{"compound": "CsNaFe9(PO4)6F2", "space_group": "P-1", "method": "r2SCAN+U", "occupation n_2p per O atom": 5.1, "band center ε_2p − E_VBM of occupied O states [eV]": -4.99, "occupation n_2p per F atom": 5.8, "band center ε_2p − E_VBM of occupied F states [eV]": -5.22}
{"compound": "InPt2Zr2", "space_group": "P4/mbm", "method": "r2SCAN", "occupation n_4d per Zr atom": 3.0, "centroid of the occupied Zr 4d PDOS (E_F = 0) [eV]": -2.87, "occupation n_5d per Pt atom": 8.9, "centroid of the occupied Pt 5d PDOS (E_F = 0) [eV]": -4.02, "occupation n_5s per In atom": 1.2, "centroid of the occupied In 5s PDOS (E_F = 0) [eV]": -6.16}
{"compound": "Sc3Mn2Ga9", "space_group": "Immm", "method": "r2SCAN", "occupation n_3d per Sc atom": 1.9, "centroid of the occupied Sc 3d PDOS (E_F = 0) [eV]": -2.03, "occupation n_3d per Mn atom": 5.7, "centroid of the occupied Mn 3d PDOS (E_F = 0) [eV]": -2.68, "occupation n_4s per Ga atom": 1.0, "centroid of the occupied Ga 4s PDOS (E_F = 0) [eV]": -7.38}
{"compound": "Ta4Sb", "space_group": "I4/m", "method": "r2SCAN", "occupation n_5d per Ta atom": 4.1, "centroid of the occupied Ta 5d PDOS (E_F = 0) [eV]": -2.10, "occupation n_5s per Sb atom": 1.4, "centroid of the occupied Sb 5s PDOS (E_F = 0) [eV]": -10.83, "occupation n_5p per Sb atom": 3.4, "centroid of the occupied Sb 5p PDOS (E_F = 0) [eV]": -4.51}